Si(100)-(2×1):F with one F per dimer atom, etch step (*Si)2(*SiF)CF + F2(g) → (*Si)(*SiF)CF2 + *SiF (F2 breaking the C-Si back bond; C in place of the reacting Si atom), 1.18 nm² cell by r2SCAN+rVV10 (remark: its k-points omit Γ, so the gap may be too wide) -> HOMO level of the slab before the etch step (E_vac = 0) -6.77 eV, energy of the lowest unoccupied state of the initial slab, referenced to vacuum -5.40 eV, position of the slab's highest occupied electronic level after the step and loss of any gaseous product (vacuum level set to zero) -6.87 eV, lowest unoccupied eigenvalue of the reacted slab, referenced to the vacuum level, with no gas-phase products present -5.29 eV
gaseous Mo(OMe)3⁺, singlet, cation of: trimethoxomolybdenum by ωB97X-D3(BJ) (remark: a ground state's spin is unsure) -> stockholder (Hirshfeld) charge on Mo 0.83 e, Hirshfeld charge summed over the atoms of a single methoxo ligand 0.06 e
Li–W pair (neutral atoms, isolated), lowest electronic state found, spin-unrestricted by scalar-relativistic r2SCAN -> ⟨S²⟩ at 0.9 Å 0.76, ⟨S²⟩ at 1 Å 0.76, ⟨S²⟩ at 1.1 Å 0.76, ⟨S²⟩ at 1.2 Å 0.77, ⟨S²⟩ at 1.3 Å 0.79, ⟨S²⟩ at 1.4 Å 0.82
monoclinic (P21/c) Hf0.5Zr0.5O2 with Ge on 18.8% of the cation sites, stress-free, one quasi-random Hf13Zr13Ge6O64 cell by r2SCAN+rVV10 (remark: the monoclinic phase is strongly distorted) -> mean Bader charge on Ge atoms 2.52 e, mean Bader charge on Hf atoms 2.72 e, mean Bader charge on Zr atoms 2.69 e, mean Bader charge on O atoms -1.33 e
CH3NC on the silicon-terminated (021) surface of C49-phase TiSi2 (lattice parameters a < c < b) by RPBE//rev-vdW-DF2 (remark: the same calculation in rev-vdW-DF2 missed its lab check) -> ΔE_form with CH4, NH3 and H2 gases as the energy reference 3.52 eV
a-SiO2 (4.1 OH/nm²), pyridine adsorbed, 1.45 nm² cell by HSE06-D3(BJ)//r2SCAN+rVV10 (remark: not checked against measurements; one patch of a glass that a learned potential made; the slab has a lower form) -> adsorption energy for molecular (undissociated) adsorption, negative if favourable -1.28 eV
gaseous ReO3Me⁻, doublet, anion of: methyltrioxorhenium by ωB97X-D3(BJ) -> maximum Hirshfeld atomic spin population for O 0.31, Hirshfeld-partitioned spin population of the methyl fragment 0.04
Co-substituted polar orthorhombic ZrO2 with Co on 3.12% of cation sites and 1.56% of the O sites vacant to compensate it, stress-free, one quasi-random Zr31CoO63 cell, single domain, axis 1 the long one and 3 along the polarization as counted from fluorite by PBEsol (remark: not checked against measurements) -> piezoelectric tensor component e33 -1.48 C m⁻², piezoelectric tensor component e31 -1.51 C m⁻², piezoelectric tensor component e32 -1.84 C m⁻², piezoelectric tensor component e15 -0.24 C m⁻², piezoelectric tensor component e24 0.73 C m⁻²
Co (0001), bare, MoCl5 adsorbed on a full inhibitor layer of aniline (bound by aniline → C6H6N* + ½ H2; 2.0 per nm²), less one molecule per cell,, 1.47 nm² cell, gas at 10 Pa by transition-state theory on optB88-vdW//r2SCAN+rVV10 (remark: not checked against measurements; its electronic state is in doubt; with estimated vibrations) -> base-10 logarithm of the equilibrium fractional coverage of the intact adsorbate at 400 °C, without reactions 0.0
amorphous InGaZnO4 of low density (5.53 g/cm³), O atom (bonded to 1 In, 1 Ga and 1 Zn at 1.89 to 2.16 Å), defect-free, quenched sample 2 by LAK on r2SCAN geometries (remark: such values missed their lab check; a learned potential made the glass) -> NQCC C_Q for ¹⁷O 3.90 MHz
gas-phase reaction HfCl3(NMe2) → HfHCl3 + MeN=CH2 by PBE0-D3(BJ) -> size of the imaginary frequency along the reaction coordinate at the transition state 205 cm-1, internuclear distance of the partially broken C-H bond in the activated complex 1.995 angstrom, internuclear distance of the partially broken Hf-N bond in the activated complex 2.308 angstrom, transition-state Hf-H bond length (bond being formed) 1.880 angstrom
germanium incorporated substitutionally at one lattice site 5.2 Å into ferromagnetic nickel from its (100) surface by RPBE on rescaled rev-vdW-DF2 geometries (remark: the same calculation in rev-vdW-DF2 missed its lab check on pure metals) -> formation energy of substitutional Ge on the Ni site, referenced to solid Ge and ferromagnetic solid Ni -0.79 eV
one Ta atom on free-standing monolayer 1H-MoS2 with one S vacancy in the upper face, where it lands from above by r2SCAN+rVV10 (remark: this method missed its lab check) -> z coordinate relative to the sheet's mid-plane 1.93 angstrom
(2×2)-O_hcp/Ru(0001) at θ_O = 0.25, surface Ru atom (bonded to H and 9 Ru; 1.2 Å below the adsorbate-free surface's top heavy atom; one of 2 alike) beside intact adsorbed HfCp(NMe2)3, coverage 0.99 per nm² by PBEsol ΔSCF on r2SCAN+rVV10 geometries (remark: its lab check passed, but had no case like this) -> Ru 3d5/2 BE (vs. E_F, one-point calibration to experiment) 279.61 eV, Ru 3d5/2 relative binding energy (substrate line set to zero) -0.38 eV
Si40O40N18C10H14 model of amorphous SiOCN with 11 at.% hydrogen, one He atom, at one cell's lowest site, centred 2.91 Å from the nearest atom of the undisturbed glass, closest contact He to H 2.92 Å by r2SCAN on r2SCAN+rVV10 geometries (remark: not checked against measurements; the glass is a bond-switching model) -> solution energy (relative to the free gas, negative if bound) -0.01 eV
O-covered Cu(111) at a coverage of 18.2 O atoms/nm², starting from the clean surface, reaction H2O(g) → O(surface) + H2(g), 0.66 nm² cell by RPBE//r2SCAN+rVV10 (remark: r2SCAN+rVV10 missed its lab check; a rebuilt layer, which a real surface needn't reach; r2SCAN+rVV10's magnetism here may be an artefact) -> mean energy change of the reaction on going from zero to this coverage 1.47 eV
ZrCp(NMe2)3 adsorbed on fluorinated wurtzite ZnO(10-10), with 11.9 F per nm², coverage 0.50 per nm², intact by RPBE-D3//r2SCAN+rVV10 (remark: not checked against measurements; the surface is metastable, as it has a lower form; a bond of the surface opens) -> E_ads (negative for stable adsorption) -2.23 eV
anatase TiO2, Pt_{Ti} by r2SCAN (remark: the spin is unsure) -> Pt local moment for q = +4 (PAW sphere) 0.45 Bohr magnetons, Pt local moment for q = +3 (PAW sphere) 0.81 Bohr magnetons, Pt local moment for q = +2 (PAW sphere) 0.66 Bohr magnetons, Pt local moment for q = +1 (PAW sphere) 0.39 Bohr magnetons
perovskite superlattice with SrTiO3 and LaScO3 layered parallel to the (111) plane, 3 and 1 cation planes in turn, stress-free by r2SCAN+rVV10 (remark: not checked against measurements) -> E − 0.75 E(perovskite SrTiO3) − 0.25 E(perovskite LaScO3) 23.5 meV per formula unit
gas-phase dissociative electron attachment e⁻ + TiCp2Cl2 → TiCp2Cl + Cl⁻ by B2GP-PLYP-D3(BJ)//ωB97X-D3(BJ) (remark: not checked against measurements) -> thermodynamic energy threshold E_thr at 0 K 0.02 eV
reaction GeCl(OH)(g) + e⁻ → GeCl(g) + OH⁻(g) by B2GP-PLYP-D3(BJ)//ωB97X-D3(BJ) (remark: not checked against measurements) -> thermodynamic energy threshold E_thr at 0 K 2.72 eV
zinc-blende Si0.5Ge0.5, Hg_{Si}, an ordered alloy, net spin 3 μB at charge +1 and 2 μB at charge 0 by r2SCAN + one-dimensional multiphonon theory with HSE06 coupling (remark: the spin is unsure; a lower electronic state was found; one charge would lose its carrier to a band; such values missed their lab check badly, and real capture can be far faster) -> hole-capture cross section of the 0 charge state at room temperature, direct multiphonon process 1.2e-17 cm²
4H-SiC, Te_{C}, 4H polytype, quasi-cubic (k) C site, charge +2, no free-carrier scattering, 1e20 defects/cm³ by HSE06 (partly with r2SCAN force constants) + T-matrix and Boltzmann transport (remark: the same calculation in r2SCAN missed its lab check on dopants that give free carriers; from a small supercell, whose images affect the defect strongly) -> mean rate of pure mass-difference scattering of phonons by defects at 2 THz 1.6 ns⁻¹, mean rate of pure mass-difference scattering of phonons by defects at 3 THz 14 ns⁻¹, mean rate of pure mass-difference scattering of phonons by defects at 4 THz 110 ns⁻¹, mean rate of pure mass-difference scattering of phonons by defects at 6 THz 280 ns⁻¹, mean rate of pure mass-difference scattering of phonons by defects at 8 THz 76 ns⁻¹, mean rate of pure mass-difference scattering of phonons by defects at 12 THz 77 ns⁻¹
Lu3Ir2Ge3 (Cmcm), r2SCAN structure, axes a < b < c by LAK + Boltzmann transport with a constant relaxation time (remark: the same calculation in r2SCAN missed its lab check on Hall coefficients for a constant mean free path; the mean Hall coefficient's sign depends on the scattering that is assumed; so anisotropic that a polycrystal's value can lie far from the mean) -> weak-field ordinary Hall coefficient at 295 K with the magnetic field along the a axis -3.51 ×10⁻¹⁰ m³/C, weak-field ordinary Hall coefficient at 295 K with the magnetic field along the b axis 3.24 ×10⁻¹⁰ m³/C, low-field ordinary Hall coefficient R_H at 295 K for B ∥ c 6.78 ×10⁻¹⁰ m³/C, ordinary Hall coefficient R_0 in the weak-field limit at 295 K, averaged over directions (negative for electron-like carriers) 2.17 ×10⁻¹⁰ m³/C